Calculated properties

crystal & space group & system & method & remark & atomic spin population (Voronoi partitioning) [electrons] \\
\hline
polar orthorhombic hafnium oxide & Pca21 & Ta at the Hf position complexed with Sc at the Hf position (Ta_Hf–Sc_Hf), charge +1, spin 1/2, about C1 symmetry, nucleus: Hf with 7 O at 2.01 to 2.24 Å, 2.24 Å from the atom with the most spin & r2SCAN on HSE06 geometries & the electron may be partly the host's own & -0.012 \\